Calculated properties

compound & symmetry & case & theory & quadrupole coupling constant e²qQ/h of ⁷⁵As [MHz] & integrated spin magnetization in the atom's Voronoi volume [electrons] \\
\hline
zinc-blende gallium(III) arsenide & F$\bar{4}$3m, #216 & point defect Co$_{\mathrm{i}}$, charge +1, spin 1, about Td symmetry, nucleus: As with 4 Ga at 2.45 to 2.46 Å, 6.34 Å from the atom with the most spin, mean of 24 alike & DD-PBE0 on HSE06 geometries & 3.50 & 0.002 \\